crystal	case	method	remark	result
bilayer of GaSe-type Ga2SSe (Se-Ga-Ga-S from the bottom) on SnS2 midway between AbC AbbA and AbC BccB stacking	stacking order: bottom → top, anions: uppercase, in-plane lattices: strained to match	r2SCAN+rVV10	not checked against measurements	energy relative to AbC AbbA stacking 13.25 meV per unit cell; interlayer spacing d (between the facing atomic planes) 3.313 angstrom; electrostatic potential difference (vacuum above minus vacuum below) -173.9 mV
bilayer of GaSe-type Ga2SeTe (Se-Ga-Ga-Te from the bottom) on ZrSe2 in AbC CaaC stacking	stacking order: bottom → top, anions: uppercase, in-plane lattices: strained to match	rev-vdW-DF2	not checked against measurements; rough, as the gap is nearly or fully closed; sensitive to the choice of valence shells	energy relative to AbC AbbA stacking 86.90 meV per unit cell; interlayer spacing d (between the facing atomic planes) 3.722 angstrom
a bilayer of GaSe-type GaInSe2 (Se-In-Ga-Se from the bottom) on SnSe2 with its upper layer shifted 5/12 of the cell's long diagonal from AbC CaaC stacking	sites lettered from the bottom, anions in capitals, strained to a common lattice, AbC AbbA is at 1/3	r2SCAN+rVV10	not checked against measurements	energy relative to AbC AbbA stacking 9.20 meV per unit cell; interlayer spacing d (between the facing atomic planes) 3.225 angstrom; electrostatic potential difference (vacuum above minus vacuum below) 315.3 mV